delta-tungsten mononitride [P-6m2, hexagonal], (11-20) surface plane, d_slab = 11.5 Å; WC; vacuum work function: 4.3 eV [experiment: WN (phase not stated): work function 5 eV]